We ran r2SCAN-L on TiAg (space group P4/mmm) and found that its density of states within about 0.2 eV of the Fermi level is 1.296 states/eV per atom and its mean Fermi velocity is 3.701 10⁵ m/s.